First-principles data

Al5BN4P2 (P3m1), S substituting for P (3-fold site), 1 in 8 by r2SCAN → density of states within about 0.4 eV of the Fermi level 0.146 states/eV per atom
TiSnSe4 (P2/m, #10), P-on-Se substitution (next to 1 Sn and 2 Ti), 1 in 16 by LDA → density of states within about 0.4 eV of the Fermi level 0.341 states/eV per atom
Li3Ag3Sn2 (Pmm2, #25), Bi-on-Sn substitution (site 1 of 2), 1 in 8 by r2SCAN+SOC → density of states within about 0.4 eV of the Fermi level 0.254 states/eV per atom
Cu7Ni (Fm-3m) by LDA → density of states within about 0.4 eV of the Fermi level 0.356 states/eV per atom
ordered PdGe0.25Si0.75 (Pm, #6), Sb-on-Si substitution (site 2 of 3), under -3% of biaxial strain in the (010) plane (on the ordered crystal's own axes), 8.33% Sb by PBE → density of states within about 0.4 eV of the Fermi level 0.285 states/eV per atom
KPbP (Imma, #74) by LDA (remark: doubtful) → density of states within about 0.4 eV of the Fermi level 0.272 states/eV per atom
Ta4Zn5 (I4/mmm), Ag substituting for Zn (12-fold site), 6.67% Ag by vdW-DF-cx → density of states within about 0.4 eV of the Fermi level 0.516 states/eV per atom
NbW2MoS8 (P3m1, #156), neutral antisite Nb on the W sublattice (site 2 of 2), 36-atom cell by PBE+D3(BJ) → density of states within about 0.4 eV of the Fermi level 0.265 states/eV per atom
Li3TlTe3 (Pm-3m, #221) by LDA (remark: doubtful) → density of states within about 0.4 eV of the Fermi level 0.371 states/eV per atom
LaGa2 (P6/mmm, #191), neutral Ga monovacancy, 24-atom cell by LDA → density of states within about 0.4 eV of the Fermi level 0.625 states/eV per atom
MoSi4C5 (P3m1, #156), As-on-C substitution (site 3 of 5), 1 in 20 by GFN1-xTB (tight binding) → density of states within about 0.4 eV of the Fermi level 0.286 states/eV per atom
Hf2CN (P-1, #2), Ta-on-Hf substitution (next to 2 C and 4 N), 1 in 16 by r2SCAN → density of states within about 0.4 eV of the Fermi level 0.222 states/eV per atom